When a substrate-free HfO2 film 8 cation layers thick, cut parallel to the (110) plane of the monoclinic P21/c crystal (with 1 HF taken up on each face per 38 Å² cell) is calculated with one-shot HSE06 on r2SCAN+rVV10 orbitals and geometries (remark: not checked against measurements; sensitive to the arrangement of H), the Δ(E_vac − E_VBM) relative to the bare film (bulk VBM, mean of the two faces) is 1.56 eV.